[DFT-PBE] LuFe3Co2 (P6/mmm, no. 191): theoretical density = 9.06 g/cc, cohesive energy per atom = 4.93 eV/atom, Fermi-level density of states = 0.99 per eV per atom
[DFT-r2SCAN] CaPrGa2 (Amm2) (remark: 4f levels left out): theoretical electronic band gap = 0.0 eV
[r2SCAN+rVV10] Tl4CdTe3 (Ibam, no. 72): theoretical density = 8.70 g/cc, cohesive energy per atom = 2.63 eV/atom, Fermi-level density of states = 0.004 per eV per atom
[DFT-r2SCAN] CsCoO2 (Fd-3m, no. 227): theoretical density = 5.02 g/cc, energy above the lowest-energy combination of other phases = 62 meV/atom, cohesive energy per atom = 4.16 eV/atom
[r2SCAN+U] Li2Cr3RuO8 (P4_332, no. 212) (remark: the magnetic order is undecided): net magnetic moment μ = 0.4 μB per atom
[DFT-r2SCAN] RhGa (P6_3/mmc, no. 194): theoretical density = 9.37 g/cc, cohesive energy per atom = 4.63 eV/atom, Fermi-level density of states = 0.37 per eV per atom
[DFT-r2SCAN] Co3GeSi2 (Pmc21): average volume per atom = 12 Å^3/atom
[DFT-r2SCAN] Cd2ReO4 (Imm2): average volume per atom = 13 Å^3/atom
[r2SCAN+U] Sr3Ca2Fe3O12 (P1): theoretical density = 4.80 g/cc, energy above the lowest-energy combination of other phases = 71 meV/atom, Fermi-level density of states = 0.09 per eV per atom
[DFT-r2SCAN] Cs4Cu2O3 (Cc, no. 9): theoretical electronic band gap = 1.7 eV
[DFT-r2SCAN] LiMg2MnH6 (Fm-3m): average volume per atom = 7 Å^3/atom
[r2SCAN+rVV10] Li3GaP2 (P-4m2): theoretical density = 2.66 g/cc, cohesive energy per atom = 3.21 eV/atom [experiment: Li3GaP2 (fluorite type): density 2.48 g/cm³]